Formula  Symmetry  Case  Method  Remark  Result
WCl₅ adsorbed on Si-CH₃-terminated a-SiO₂ (4.1 Si-CH₃ nm⁻²)  -  molecular adsorption, coverage 0.69 nm⁻²  HSE06-D3//r2SCAN+rVV10  not checked against measurements; one small patch, and a learned potential made the glass  E_ads (negative for stable adsorption) -0.72 eV
second transition state in the aqueous cleavage of the Hf-N bond of Hf(NH2)3-NHHf(NH2)3 (a cluster model of a nitrogen-rich nitride of Hf) by HF2⁻  -  3 further explicit waters, etchant at 1 mol/L, a path on which the metal first binds the new group; at this point: Hf-F forms  ωB97M-V/SMD//B3LYP-D4  -  Wiberg bond index of the Hf–N bond to the leaving group 0.46; IAO charge on the central Hf atom 1.55 e; IAO charge on the leaving N -0.96 e; Wiberg bond index of the forming Hf–F bond 0.11
tetragonal dizirconium silicide  I4/mcm, no. 140  Zr self-interstitial (Zrᵢ)  r2SCAN + dilute-defect thermodynamics  not checked against measurements  effective defect formation energy in the stoichiometric compound at low temperature 6.36 eV
(101̄5) twinning boundary in the WC-type phase of WC  -  -  r2SCAN meta-GGA  not checked against measurements; a lower structure may exist  grain boundary formation energy 3.392 J m⁻²; grain boundary excess volume per unit area 0.39 Å
CsAgCl3  I4/mmm  r2SCAN structure  HSE06 + Boltzmann transport with a constant mean free path  the same calculation in r2SCAN missed its lab check; without dispersion, so weakly bound layers or chains may lie too far apart; the mean Hall coefficient's sign depends on the scattering that is assumed; so anisotropic that a polycrystal's value can lie far from the mean  ordinary RH (B ∥ a, B → 0, 295 K) 33.0 ×10⁻¹⁰ m³/C; low-field ordinary Hall coefficient RH at 295 K for B ∥ c -65.3 ×10⁻¹⁰ m³/C; direction-averaged ordinary low-field Hall coefficient RH at 295 K (negative for electrons) 0.211 ×10⁻¹⁰ m³/C
bare Cu(111)  -  reaction [C4H9O3P]H* + HfCp(NMe2)3 → [C4H9O3P]Hf(C5H5)(NMe2)2* + HNMe2 (HfCp(NMe2)3 = (cyclopentadienyl)tris(dimethylamido)hafnium) at a full inhibitor layer of butylphosphonic acid (bound by BuPO3H2 → PC4H10O3* + ½ H2; 5.4 per nm²), less one molecule per cell,, 1.48 nm² cell  rev-vdW-DF2//r2SCAN+rVV10  not checked against measurements; the reference layer relaxed to a lower form  ΔE, separated reactants → adsorbed products 1.50 eV
a 3-atom Mo cluster on Ru(0001), with a quarter layer of O in hcp hollows (2×2)  -  -  r2SCAN+rVV10  the slab's magnetism may be an artefact; this method missed its lab check; reactions weren't searched for, so a lower one may exist  energy of a surface-bond-breaking form relative to the ground-state intact form -4.89 eV
the aqueous cleavage of the Si-B bond of SiH2(OH)-BH3⁻ (a cluster model of boron-doped silicon) by F⁻  -  3 further explicit waters, etchant at 1 mol/L, direct path with no adduct  r2SCAN-D4/SMD//B3LYP-D4  this method missed its lab check; the change with temperature is unreliable; continuum solvation is poor at so high a charge  log10(k_Eyring/s⁻¹) per bond at 80 °C with 1 mol/L etchant -8.4
orthorhombic Ba₃Al₂Sn₂  Immm, no. 71  structure optimized with r2SCAN, axes chosen so that c > b > a  LAK  -  average Fermi velocity 4.02 ×10⁵ m/s
isolated slab with 4 metal-atom layers built from bulk non-polar Pbcn HfO₂ in the (001) orientation  -  clean slab, indexed to a 4.9 × 5.7 × 5.2 Å bulk cell  one-shot HSE06 on r2SCAN+rVV10 orbitals and geometries  not checked against measurements; the k-mesh can miss a band edge  electron affinity (EA) based on the bulk conduction band edge, averaged over the top and bottom surfaces 1.85 eV
amorphous Al₂O₃ with a surface OH density of 7.2 nm⁻²  -  surface O atom (bonded to H and 2 Al; donating an H bond to O; 2.5 Å below the adsorbate-free surface's top heavy atom) beside intact adsorbed GaMe3, adsorbate coverage of 0.90 per nm²  PBEsol ΔSCF on r2SCAN+rVV10 geometries  its lab check passed, but had no case like this; one small patch, and a learned potential made the glass; the surface is metastable, as it has a lower form; a bond of the surface opens  binding energy Eb of the oxygen 1s level with respect to the vacuum level of the surface without adsorbates (calibrated to one measured line) 537.83 eV; O 1s BE shift from the substrate signal 1.79 eV
Mn-substituted polar orthorhombic Hf₀.₅Zr₀.₅O₂ with Mn on 3.12% of cation sites and 1.56% of the O sites vacant to compensate it  -  zero pressure, single Zr₁₆Hf₁₅MnO₆₃ SQS realization, uniform (no nucleation or domain walls) switching via Pbcm with through-plane O displacement past the cations  r2SCAN+rVV10  -  anion switching displacement relative to the cations (mean) 0.695 Å; average effective charge carried by an anion during switching -2.01 e
titanium-doped tetragonal-phase HfO₂ (P42/nmc), doping level 6.25% of cation sites  -  coherent with the (111) plane of the polar phase at +1% biaxial strain, in its own most stable orientation, one SQS supercell (Hf₃₀Ti₂O₆₄)  GGA-PBEsol  not checked against measurements; the tetragonal cell is distorted, and is tetragonal only on average  pseudocubic lattice parameter, shortest axis 5.015 Å; length of the middle pseudocubic axis 5.068 Å; longest pseudocubic lattice parameter 5.184 Å
Fe grown pseudomorphically on the clean TaC(100) surface  -  -  rev-vdW-DF2  the same calculation in r2SCAN+rVV10 missed its lab check on wetting  layer 1 addition energy per atom, relative to the equilibrium bulk metal (negative: wets) 1.03 eV; energy change per atom on transferring metal from its unstrained bulk to monolayer 2 -0.47 eV; energy change per atom on transferring metal from its unstrained bulk to monolayer 3 0.28 eV; formation energy of the first monolayer per unit area, from the bulk metal and the bare substrate 1.66 J m⁻²; average energy per atom to desorb the whole first monolayer as free atoms 4.01 eV
amorphous Ga₂O₃ (a-Ga₂O₃)  -  O atom (neighbours Ga at 1.97 Å (which has 4 O), Ga at 2.00 Å (5 O), Ga at 2.03 Å (5 O), Ga at 2.24 Å (5 O)), quenched structure 2, no defects  LAK ΔSCF on r2SCAN geometries  not checked against measurements; a learned potential made the glass  O 1s XPS binding energy shift vs. the mean over O atoms in the defect-free film 0.35 eV
wurtzite aluminum nitride  P6₃mc, no. 186  O-for-N substitution paired with an Al vacancy defect (O_N–v_Al), charge +1, spin 3/2, about Cs symmetry, nucleus: N with 3 Al at 1.88 to 1.90 Å, with the most spin, mean of 3 alike  HSE06 hybrid DFT  a state with opposed spins is lower; the ground state is unsure  isotropic part of the nitrogen-14 hyperfine tensor 8.62 MHz; ¹⁴N dipolar HFCC A_dip (A∥ = A_iso + 2A_dip) 12.6 MHz; e²Qq/h (¹⁴N) 5.74 MHz; EFG asymmetry parameter η 0.01; atomic spin population (Voronoi partitioning) 0.855 electrons; site-projected net spin of s character (PAW sphere) 0.020 electrons
BN  F-43m  vacancy of B next to a vacancy of N, charge +1, spin 1/2, about Cs symmetry, nucleus: N with 3 B at 1.47 to 1.50 Å, 2.74 Å from the atom with the most spin, mean of 2 alike  HSE06 hybrid DFT  -  isotropic part of the nitrogen-14 hyperfine tensor 12.8 MHz; ¹⁴N dipolar HFCC A_dip (A∥ = A_iso + 2A_dip) 5.23 MHz; e²Qq/h (¹⁴N) -2.21 MHz; EFG asymmetry parameter η 0.06; atomic spin population (Voronoi partitioning) 0.093 electrons; site-projected net spin of s character (PAW sphere) 0.006 electrons
gas-phase dissociative ionization e⁻ + MeNHNH2 → CH3NNH2 + H⁺ + 2 e⁻  -  parent molecule: methylhydrazine  B2GP-PLYP-D3(BJ)//ωB97X-D3(BJ)  this method's mean absolute error is over its lab check's limit  thermodynamic energy threshold E_thr at 0 K 16.80 eV
bare NiO(100)  -  etch step CF4(g) → CF3 (on 1 Ni and 1 O) + F (on 1 Ni) (CF4 breaking its C-F bond), 1.38 nm² cell  rev-vdW-DF2//r2SCAN+rVV10  not checked against measurements; its electronic state is in doubt; no Hubbard U  ΔE‡ relative to the adsorbed state 2.11 eV; transition state energy with respect to the separated reactants 1.94 eV; Eb,rev 2.14 eV; overall barrier height, max(Ej − Ei) for state j after state i 2.11 eV
gas-phase dissociative ionization e⁻ + GeCl3(NEt2) → GeCl2(NEt2) + Cl⁺ + 2 e⁻  -  -  r2SCAN-D4//ωB97X-D3(BJ)  not checked against measurements  thermodynamic energy threshold E_thr at 0 K 16.64 eV
gas-phase reaction Te(OEt)2 → Te(OEt) + OEt  -  -  a collision-limit estimate on ωB97M-V//PBE0-D3(BJ)  not checked against measurements  maximum possible log10 k∞ at 200 °C, k∞ in s⁻¹ -4.9; maximum possible log10 k∞ at 300 °C, k∞ in s⁻¹ -0.4; maximum possible log10 k∞ at 400 °C, k∞ in s⁻¹ 2.7
substitutional Zn on the Sn site in freestanding 1T-SnS₂ monolayer  -  -  dielectric-dependent range-separated hybrid r2SCAN  one charge is never the lowest in HSE06 (negative U); such values missed their lab check  (0/-) defect level above the top of the valence band 2.45 eV; (0/-) defect level below the bottom of the conduction band 1.13 eV; CTL (0/-1) w.r.t. vacuum -5.57 eV; (-/2-) defect level above the top of the valence band 2.34 eV; (-/2-) defect level below the bottom of the conduction band 1.25 eV; CTL (-1/-2) w.r.t. vacuum -5.69 eV
bare NiSi(010), in the setting Pnma, whose b is the shortest axis  -  Ni atom (bonded to 8 C) of intact adsorbed NiCp2, coverage 0.89 per nm²  r2SCAN ΔSCF on r2SCAN+rVV10 geometries  not checked against measurements; the thin slab distorts; the surface is metastable, as it has a lower form; partly dissociated, with a bond stretched by over 18%; a charge-transfer final state, so the main line may lie higher; less sure for a transition metal in a compound  Ni 2p3/2 binding energy shift relative to Ni bonded to 4 C in gas-phase Ni(CO)₄, with the work function of the adsorbate-free surface added -3.84 eV; final-state (FS) term of the Ni 2p3/2 CLS (ref. Ni bound to 4 C in Ni(CO)₄ gas, adsorbate-free surface WF added) -2.03 eV
one Sr atom on free-standing monolayer 1T-SnS2 with one S vacancy in the upper face  -  where it lands from above, in a periodic sheet of 47 atoms  r2SCAN+rVV10  -  HOMO level, with the atom-side vacuum level as zero -5.12 eV; bottom empty electronic level, measured from the vacuum level on the side where the atom sits -4.17 eV
*SiF₂CH₃ → *SiFCH₃ + *F on t-MoSi₂(112) (tetragonal phase, Si-terminated)  -  -  harmonic transition-state theory on rev-vdW-DF2  this method missed its lab check on barriers; no saddle was found on the path  log10(k1/s⁻¹), forward step, T = 200 °C 9.0; log10(k1/s⁻¹), forward step, T = 300 °C 9.6; log10(k1/s⁻¹), forward step, T = 400 °C 10.1; log10 of the backward rate constant in site⁻¹ s⁻¹ at 300 °C and unit coverages 9.0
surface reaction AlF(ads) → Al(ads) + F(ads) on Mo(110)  -  -  r2SCAN+rVV10//rev-vdW-DF2  the same calculation in rev-vdW-DF2 missed its lab check  ETS − EIS, with the adsorbed reactant as initial state 1.25 eV; transition-state energy relative to the gas-phase reactant -1.77 eV
otherwise H-terminated Ge(001)-(2×1)  -  reaction SiH2Cl* + H* → SiH2* + HCl(g) (elimination from an adsorbed fragment; the group's Cl leaves with the other site's H) at neighbouring atoms of two dimers in one row (Ge-SiH2Cl and Ge-H), 2.56 nm² slab cell  RPBE//r2SCAN+rVV10  not checked against measurements; the path's product lies well above the lowest  activation energy of the reverse reaction starting from the adsorbed products 0.00 eV; overall barrier height, largest energy difference between any state and a later, higher one, counting desorption 2.49 eV
wurtzite ZnO with La on 4.17% of the cation sites and compensating vacancies on 2.08% of the cation sites  -  stress-free, one quasi-random Zn45La2O48 cell, single domain  GGA-PBEsol  the same calculation in r2SCAN+rVV10 missed its lab check  piezo coefficient d33 13.1 pm/V; piezo coefficient d31 -6.2 pm/V; piezo coefficient d15 -13.0 pm/V; d33,f (clamped film, along c) 6.89 pm/V
amorphous In-Zn mixed oxide with a molar In-to-Zn ratio of 1:1  -  O atom (bonded to 2 In and 2 Zn; 3.34 Å from the defect) at interstitial H (charge -1; as H on metal; nearest metals Zn at 1.6 Å, Zn at 1.8 Å, In at 2.6 Å, In at 2.8 Å and Zn at 3.2 Å)  r2SCAN meta-GGA  not checked against measurements; a learned potential made the glass; usually not the lowest form at this charge; includes a lasting rearrangement of the glass; without the cell's charged background, about 0.2 eV higher per unit of positive charge; with the core hole its sign may differ  ΔEB(O 1s, initial state) with respect to the pristine-film O average 0.00 eV; initial-state ΔBE(O 1s) vs. the same atom without the defect 0.07 eV
3C-SiC  F-43m  S on C's site, in its lowest form at each charge  DD-r2SCAN  not checked against measurements  isotropic elastic dipole in charge state +2 with the Fermi level at the VBM (positive for lattice expansion) 13.9 eV
Mn–Pd pair (neutral atoms, isolated)  -  lowest state found, impact parameter b = 0, vs. Ecm  scalar-relativistic CCSD(T)  not checked against measurements; less sure, as one determinant describes the pair poorly  distance of closest approach at 3 eV 1.713 Å; distance of closest approach at 10 eV 1.525 Å
gas-phase reaction Ru(acac)3 + H2O → Ru(OH)(acac)2 + Hacac  -  acac: acetylacetonato  ωB97M(2)//PBE0-D3(BJ)  not checked against measurements; the saddle lies below the separated products; the barrier from the reactants' complex may be much higher  HTS − ΣH(separated reactants) at 298 K, one step 93.9 kJ mol⁻¹